[DFT-r2SCAN] ZnSc3N2 (P63/mmc): position of the reflectivity dip = 550 nm, reflectance at the dip minimum = 25 %
[DFT-r2SCAN] GdPdTl (P-62m): position of the reflectivity dip = 510 nm, reflectance at the dip minimum = 46 %
[DFT-r2SCAN] SrPdGeSi2 (I4mm): position of the reflectivity dip = 600 nm, reflectance at the dip minimum = 45 %
[DFT-r2SCAN] CaRuPd2Ga4 (R-3m): position of the reflectivity dip = 410 nm, reflectance at the dip minimum = 38 %
[DFT-r2SCAN] CoIn4 (Im-3m): position of the reflectivity dip = 630 nm, reflectance at the dip minimum = 52 %
[DFT-r2SCAN] Y2Cu7In3 (P2/m): position of the reflectivity dip = 530 nm, reflectance at the dip minimum = 43 %
[DFT-r2SCAN] La2Rh3CuGa4 (P-4m2): position of the reflectivity dip = 640 nm, reflectance at the dip minimum = 55 %
[DFT-r2SCAN] Sn5Bi (P6/mmm): position of the reflectivity dip = 610 nm, reflectance at the dip minimum = 78 %